{"compound": "In2TeSe", "space_group": "R-3m", "method": "PBE", "net spin moment [Bohr magnetons per atom]": 0.00}
{"compound": "RbTl2TaSe4", "space_group": "I-42m", "method": "r2SCAN+rVV10", "net spin moment [Bohr magnetons per atom]": 0.00}
{"compound": "Ge1 O8 Zr3", "space_group": "No. 215", "method": "r2SCAN", "net spin moment [Bohr magnetons per atom]": 0.00}
{"compound": "Cs1 Hg1 Nd1 Se3", "space_group": "No. 63", "method": "r2SCAN", "remark": "4f moments left out", "net spin moment [Bohr magnetons per atom]": 0.00}
{"compound": "Lu1 Sn1 Zn3", "space_group": "No. 107", "method": "PBE", "net spin moment [Bohr magnetons per atom]": 0.00}
{"compound": "As2 Na1 Sn2", "space_group": "No. 166", "method": "r2SCAN", "net spin moment [Bohr magnetons per atom]": 0.00}
{"compound": "K2 S1", "space_group": "No. 62", "method": "r2SCAN+rVV10", "net spin moment [Bohr magnetons per atom]": 0.00}
{"compound": "rocksaline MgWN₂", "method": "r2SCAN", "net spin moment [Bohr magnetons per atom]": 0.00}
{"compound": "Bi1 Cu2 Te4 Tl3", "space_group": "No. 12", "method": "r2SCAN+rVV10", "net spin moment [Bohr magnetons per atom]": 0.00}
{"compound": "As1 O4 Tl3", "space_group": "No. 44", "method": "r2SCAN+rVV10", "net spin moment [Bohr magnetons per atom]": 0.00}
{"compound": "Zr₂CBr₂ MXene", "method": "r2SCAN+rVV10", "net spin moment [Bohr magnetons per atom]": 0.00}
{"compound": "K2 Pt1", "space_group": "No. 140", "method": "r2SCAN", "net spin moment [Bohr magnetons per atom]": 0.08}
{"compound": "F1 H1 O1", "space_group": "No. 19", "method": "HSE06+D3", "net spin moment [Bohr magnetons per atom]": 0.00}
{"compound": "Ca1 S3 Th2", "space_group": "No. 139", "method": "r2SCAN+rVV10", "net spin moment [Bohr magnetons per atom]": 0.00}
{"compound": "Be5 Y1", "space_group": "No. 191", "method": "r2SCAN", "net spin moment [Bohr magnetons per atom]": 0.00}
{"compound": "B2 Be1 Co2 Ni1", "space_group": "No. 63", "method": "r2SCAN", "net spin moment [Bohr magnetons per atom]": 0.00}
{"compound": "Ti1 V1 W4", "space_group": "No. 123", "method": "r2SCAN", "net spin moment [Bohr magnetons per atom]": 0.00}
{"compound": "In2 P2 Sr1", "space_group": "No. 194", "method": "r2SCAN+rVV10", "net spin moment [Bohr magnetons per atom]": 0.00}
{"compound": "F1 K2 P3 Th2", "space_group": "No. 166", "method": "r2SCAN", "net spin moment [Bohr magnetons per atom]": 0.00}
{"compound": "O4 Pt1 Ti1", "space_group": "No. 65", "method": "r2SCAN", "net spin moment [Bohr magnetons per atom]": 0.00}
{"compound": "Cl1 I2 Nb1 O1", "space_group": "No. 5", "method": "optB86b-vdW", "net spin moment [Bohr magnetons per atom]": 0.00}
{"compound": "Hg1 P2 Se6 Sn1", "space_group": "No. 4", "method": "r2SCANh", "net spin moment [Bohr magnetons per atom]": 0.00}
{"compound": "K1 P1 Sr1", "space_group": "No. 62", "method": "r2SCAN+rVV10", "net spin moment [Bohr magnetons per atom]": 0.00}
{"compound": "Au3VTe4", "space_group": "P-43m", "method": "r2SCAN", "net spin moment [Bohr magnetons per atom]": 0.00}